Formula, Symmetry, Functional, Result
Cu3Au2, "Immm, #71", r2SCAN meta-GGA, "intraband plasma frequency 7.67 eV; root-mean-square Fermi velocity 10.5 ×10⁵ m/s; ρλ 9.12 ×10⁻¹⁶ Ω m²; ħω_p,min 7.53 eV; largest intraband plasma frequency 7.77 eV; ρλ product along the best axis 8.24 ×10⁻¹⁶ Ω m²"
CuCrTeO6, "P4_2nm, #102", r²SCAN+U, "intraband plasma frequency 0.93 eV; root-mean-square Fermi velocity 1.26 ×10⁵ m/s; ρλ 76.0 ×10⁻¹⁶ Ω m²; ħω_p,min 0.31 eV; largest intraband plasma frequency 1.12 eV; ρλ product along the best axis 52.9 ×10⁻¹⁶ Ω m²"
La4Ni2Al5, P2/m, r2SCAN meta-GGA, "intraband plasma frequency 3.34 eV; root-mean-square Fermi velocity 3.74 ×10⁵ m/s; ρλ 17.8 ×10⁻¹⁶ Ω m²; ħω_p,min 2.55 eV; largest intraband plasma frequency 4.24 eV; ρλ product along the best axis 12.0 ×10⁻¹⁶ Ω m²"
hexagonal Laves phase HfFe2, -, r2SCAN meta-GGA, "intraband plasma frequency 3.22 eV; root-mean-square Fermi velocity 3.32 ×10⁵ m/s; ρλ 16.8 ×10⁻¹⁶ Ω m²; ħω_p,min 2.74 eV; largest intraband plasma frequency 4.01 eV; ρλ product along the best axis 10.9 ×10⁻¹⁶ Ω m²"
CaZnGa, Pnma, r2SCAN meta-GGA, "intraband plasma frequency 4.02 eV; root-mean-square Fermi velocity 5.40 ×10⁵ m/s; ρλ 18.0 ×10⁻¹⁶ Ω m²; ħω_p,min 3.46 eV; largest intraband plasma frequency 4.71 eV; ρλ product along the best axis 13.5 ×10⁻¹⁶ Ω m²"
TiIrPtZn, F-43m, r2SCAN meta-GGA, intraband plasma frequency 4.72 eV; root-mean-square Fermi velocity 3.96 ×10⁵ m/s; ρλ 9.44 ×10⁻¹⁶ Ω m²
SrZr2F11, "Ibam, #72", r2SCAN meta-GGA, "intraband plasma frequency 0.50 eV; root-mean-square Fermi velocity 0.43 ×10⁵ m/s; ρλ 93.0 ×10⁻¹⁶ Ω m²; ħω_p,min 0.32 eV; largest intraband plasma frequency 0.69 eV; ρλ product along the best axis 54.9 ×10⁻¹⁶ Ω m²"
ZrTiSb2, "P2_1, #4", r2SCAN meta-GGA, "intraband plasma frequency 3.49 eV; root-mean-square Fermi velocity 4.49 ×10⁵ m/s; ρλ 18.8 ×10⁻¹⁶ Ω m²; ħω_p,min 3.45 eV; largest intraband plasma frequency 3.53 eV; ρλ product along the best axis 18.2 ×10⁻¹⁶ Ω m²"
Mg5VRh6, "Cmmm, #65", r2SCAN meta-GGA, "intraband plasma frequency 4.69 eV; root-mean-square Fermi velocity 5.04 ×10⁵ m/s; ρλ 12.2 ×10⁻¹⁶ Ω m²; ħω_p,min 4.50 eV; largest intraband plasma frequency 4.94 eV; ρλ product along the best axis 11.0 ×10⁻¹⁶ Ω m²"
Sc4W2Al3C3, "C2/c, #15", r2SCAN meta-GGA, "intraband plasma frequency 3.01 eV; root-mean-square Fermi velocity 3.68 ×10⁵ m/s; ρλ 21.8 ×10⁻¹⁶ Ω m²; ħω_p,min 1.50 eV; largest intraband plasma frequency 3.59 eV; ρλ product along the best axis 15.3 ×10⁻¹⁶ Ω m²"
Ti2Pd3Au4, C2/m, r2SCAN meta-GGA, "intraband plasma frequency 2.98 eV; root-mean-square Fermi velocity 3.66 ×10⁵ m/s; ρλ 22.0 ×10⁻¹⁶ Ω m²; ħω_p,min 2.51 eV; largest intraband plasma frequency 3.43 eV; ρλ product along the best axis 17.3 ×10⁻¹⁶ Ω m²"
ZrAg2, Cmcm, r2SCAN meta-GGA, "intraband plasma frequency 3.15 eV; root-mean-square Fermi velocity 5.08 ×10⁵ m/s; ρλ 25.8 ×10⁻¹⁶ Ω m²; ħω_p,min 2.34 eV; largest intraband plasma frequency 4.12 eV; ρλ product along the best axis 15.8 ×10⁻¹⁶ Ω m²"
CaNiAs, "P6_3/mmc, #194", r2SCAN meta-GGA, "intraband plasma frequency 4.61 eV; root-mean-square Fermi velocity 5.10 ×10⁵ m/s; ρλ 13.8 ×10⁻¹⁶ Ω m²; ħω_p,min 1.76 eV; largest intraband plasma frequency 5.51 eV; ρλ product along the best axis 10.1 ×10⁻¹⁶ Ω m²"
V2WMo, "P4/mmm, #123", r2SCAN meta-GGA, "intraband plasma frequency 7.65 eV; root-mean-square Fermi velocity 6.77 ×10⁵ m/s; ρλ 6.25 ×10⁻¹⁶ Ω m²; ħω_p,min 7.59 eV; largest intraband plasma frequency 7.75 eV; ρλ product along the best axis 6.11 ×10⁻¹⁶ Ω m²"
Sc8NiSn2, C2/m, r2SCAN meta-GGA, "intraband plasma frequency 1.83 eV; root-mean-square Fermi velocity 1.81 ×10⁵ m/s; ρλ 28.6 ×10⁻¹⁶ Ω m²; ħω_p,min 1.71 eV; largest intraband plasma frequency 2.05 eV; ρλ product along the best axis 22.9 ×10⁻¹⁶ Ω m²"
BaZn6Ga12, "R-3m, #166", r2SCAN meta-GGA, "intraband plasma frequency 5.17 eV; root-mean-square Fermi velocity 7.77 ×10⁵ m/s; ρλ 15.2 ×10⁻¹⁶ Ω m²; ħω_p,min 4.96 eV; largest intraband plasma frequency 5.57 eV; ρλ product along the best axis 13.6 ×10⁻¹⁶ Ω m²"
CoPt9Al2, "P4/mmm, #123", r2SCAN meta-GGA, "intraband plasma frequency 4.82 eV; root-mean-square Fermi velocity 4.31 ×10⁵ m/s; ρλ 9.85 ×10⁻¹⁶ Ω m²; ħω_p,min 4.21 eV; largest intraband plasma frequency 5.10 eV; ρλ product along the best axis 8.86 ×10⁻¹⁶ Ω m²"
CaNi5Sn3, "Cmcm, #63", r2SCAN meta-GGA, "intraband plasma frequency 3.06 eV; root-mean-square Fermi velocity 3.31 ×10⁵ m/s; ρλ 18.6 ×10⁻¹⁶ Ω m²; ħω_p,min 2.42 eV; largest intraband plasma frequency 3.71 eV; ρλ product along the best axis 13.5 ×10⁻¹⁶ Ω m²"
TaNbAuZn, "Cmm2, #35", r2SCAN meta-GGA, "intraband plasma frequency 5.14 eV; root-mean-square Fermi velocity 5.81 ×10⁵ m/s; ρλ 11.9 ×10⁻¹⁶ Ω m²; ħω_p,min 4.31 eV; largest intraband plasma frequency 5.53 eV; ρλ product along the best axis 9.97 ×10⁻¹⁶ Ω m²"
MgPd6Te2, P-62m, r2SCAN meta-GGA, "intraband plasma frequency 3.54 eV; root-mean-square Fermi velocity 4.55 ×10⁵ m/s; ρλ 19.8 ×10⁻¹⁶ Ω m²; ħω_p,min 3.32 eV; largest intraband plasma frequency 3.94 eV; ρλ product along the best axis 16.8 ×10⁻¹⁶ Ω m²"
ZrNb3S6, "P6_322, #182", r2SCAN meta-GGA, "intraband plasma frequency 0.46 eV; root-mean-square Fermi velocity 1.51 ×10⁵ m/s; ρλ 365 ×10⁻¹⁶ Ω m²; ħω_p,min 0.40 eV; largest intraband plasma frequency 0.56 eV; ρλ product along the best axis 261 ×10⁻¹⁶ Ω m²"
HI8, "P-1, #2", r²SCAN+rVV10, "intraband plasma frequency 4.33 eV; root-mean-square Fermi velocity 11.0 ×10⁵ m/s; ρλ 29.1 ×10⁻¹⁶ Ω m²; ħω_p,min 0.26 eV; largest intraband plasma frequency 7.49 eV; ρλ product along the best axis 9.72 ×10⁻¹⁶ Ω m²"
BaW4O12, "Im-3m, #229", r²SCAN+U, intraband plasma frequency 4.13 eV; root-mean-square Fermi velocity 7.26 ×10⁵ m/s; ρλ 21.0 ×10⁻¹⁶ Ω m²; spin polarisation of the current 11 %
Ti3Nb3Sb2, "Pmm2, #25", r2SCAN meta-GGA, "intraband plasma frequency 2.79 eV; root-mean-square Fermi velocity 2.14 ×10⁵ m/s; ρλ 15.0 ×10⁻¹⁶ Ω m²; ħω_p,min 2.67 eV; largest intraband plasma frequency 2.93 eV; ρλ product along the best axis 14.2 ×10⁻¹⁶ Ω m²"